DFT results

## gas-phase dissociative electron attachment e⁻ + TeMe(NEt2) → Te(NEt2)⁻ + CH3
ωB97M-V//ωB97X-D3(BJ) results
remark: not checked against measurements
thermodynamic threshold (T = 0 K): 0.41 eV

## gas-phase ion-pair formation e⁻ + Hf(OMe)4(thf) → Hf(OMe)3(thf)⁺ + OCH3⁻ + e⁻, thf: tetrahydrofuran
r2SCAN-D4//ωB97X-D3(BJ) results
remark: not checked against measurements
thermodynamic threshold (T = 0 K): 7.40 eV

## the gas-phase dissociative electron attachment e⁻ + SnH3(hmds) → SnH2(hmds) + H⁻, hmds: bis(trimethylsilyl)amido
PBE0-D3(BJ)//ωB97X-D3(BJ) results
remark: not checked against measurements
thermodynamic threshold (T = 0 K): 2.42 eV

## gas-phase dissociative ionization e⁻ + VCl3(NHtBu) → VCl3 + NHtBu⁺ (rearranged) + 2 e⁻
PBE0-D3(BJ)//ωB97X-D3(BJ) results
remark: not checked against measurements
thermodynamic threshold (T = 0 K): 7.81 eV